Computed values

[GGA-PBEsol] ScTaO4 [P21/c]: Θ_D (elastic) = 562.9 K
[HSEsol] HfIn₂ [P4/mmm]: Θ_D (elastic) = 198.5 K
[DFT-LDA] SrAg₂S₂ [P3̄m1]: Θ_D (elastic) = 265.2 K
[PET-MAD-S 1.6 (machine-learned potential)] Cs₄CuAg₃Po₄ [I4̄2m]: Θ_D (elastic) = 115.2 K
[HSEsol] Sr₃AsClBr₂ [P4/mmm]: Θ_D (elastic) = 245.2 K
[GGA-PBEsol] TiSnS₃Se [C2/m]: Θ_D (elastic) = 267.5 K
[GGA-PBEsol] Ba₃Ga₂O₆ [I4/mmm]: Θ_D (elastic) = 368.2 K
[GGA-PBEsol] LuSbO₄ [P2/c]: Θ_D (elastic) = 383.6 K